Computed values

adsorbate-free Al(100), one impact of a neutral 25 eV Ar atom, normally incident on a substrate at 0 K, aimed 0.1 Å off the outermost aluminum atom, along a line 0.10 Å from top-layer aluminum and 1.90 Å from aluminum 2.1 Å beneath the top by PBEsol on r2SCAN geometries (remark: not checked against measurements; one trajectory, not a mean) => post-impact energy of the relaxed slab and all species leaving it, kinetic energy excluded, with respect to the original slab and the isolated projectile 1.19 eV
TiN(100) surface without adsorbates, one impact of a neutral 5 eV O atom, normal incidence, impact line 1.08 Å from a top N atom and 1.12 Å from a Ti atom 0.2 Å below the top, slab at 0 K by RPBE on r2SCAN geometries (remark: not checked against measurements; one trajectory, not a mean) => lasting energy change of the relaxed slab holding the O and whatever left it, at rest, relative to the untouched slab and the free projectile -5.77 eV
adsorbate-free Ru(0001), one impact of a neutral 75 eV Ar atom, impacting along the normal, in-plane distances 0.77 Å from the uppermost Ru and 1.30 Å from an Ru 2.0 Å below the top, at 0 K by r2SCAN+rVV10 on r2SCAN geometries (remark: not checked against measurements; not converged with the k-mesh; one trajectory, not a mean) => post-impact energy of the relaxed slab and all species leaving it, kinetic energy excluded, with respect to the original slab and the isolated projectile 7.26 eV
bare Mo(110), one impact of a neutral 75 eV Ar atom, incident along the normal, on a line that passes 0.87 Å from Mo at the top and 0.84 Å from Mo 2.1 Å below the top, slab at 0 K by r2SCAN (remark: not checked against measurements; not converged with the k-mesh; one trajectory, not a mean) => post-impact energy of the relaxed slab and all species leaving it, kinetic energy excluded, with respect to the original slab and the isolated projectile 8.28 eV
β-Si3N4(0001) terminated by 6.0 NH2 and 6.0 NH per nm², dosed with 5.3 HCl per nm², one impact of a neutral 25 eV Ar atom, incident along the normal, on a line that passes 1.56 Å from Cl 2.5 Å above the top and 0.60 Å from H 0.7 Å above the top, slab at 0 K by r2SCAN+rVV10 on r2SCAN geometries (remark: not checked against measurements; a longer run might end differently; one trajectory, not a mean) => post-impact energy of the relaxed slab and all species leaving it, kinetic energy excluded, with respect to the original slab and the isolated projectile 0.47 eV
Cl-terminated Si0.5Ge0.5(100)-(2×1) (one Cl per dimer atom), one impact of a neutral 50 eV Ar atom, incident at 55° from the normal, on a line that passes 1.64 Å from Cl 2.0 Å above the top and 1.44 Å from Cl 1.9 Å above the top, slab at 0 K by PBEsol on r2SCAN geometries (remark: not checked against measurements; a longer run might end differently; one trajectory, not a mean) => post-impact energy of the relaxed slab and all species leaving it, kinetic energy excluded, with respect to the original slab and the isolated projectile 1.87 eV
bare α-quartz SiO2(0001) with surface bonds closed into ≡Si–O–Si≡ bridges, one impact of a neutral 50 eV Ar atom, incident along the normal, aimed at a point 0.1 Å from the highest Si atom, on a line that passes 1.57 Å from O at the top and 1.51 Å from O 0.1 Å below the top, slab at 0 K by r2SCAN (remark: not checked against measurements; one trajectory, not a mean) => post-impact energy of the relaxed slab and all species leaving it, kinetic energy excluded, with respect to the original slab and the isolated projectile 4.06 eV
monoclinic HfO2(-111) after fluorination to a coverage of 18.3 F/nm², one impact of a neutral 50 eV Ne atom, normal incidence, aimed 0.1 Å from the highest Hf atom, on a line passing 0.54 Å from an F 1.8 Å above the top and 0.10 Å from an Hf at the top, slab at 0 K by PBEsol on r2SCAN geometries (remark: not checked against measurements; one trajectory, not a mean) => post-impact energy of the relaxed slab and all species leaving it, kinetic energy excluded, with respect to the original slab and the isolated projectile 8.38 eV
Br-Si(100)(2×1) with one Si-Br bond on each dimer atom, one impact of a neutral 35 eV Ar atom, 0° incidence, targeted 0.1 Å from the highest atom, which is Br, passing 0.10 Å from Br 2.1 Å over the top and 0.70 Å from Si level with the top, 0 K slab by PBEsol on r2SCAN geometries (remark: not checked against measurements; one trajectory, not a mean) => post-impact energy of the relaxed slab and all species leaving it, kinetic energy excluded, with respect to the original slab and the isolated projectile 1.35 eV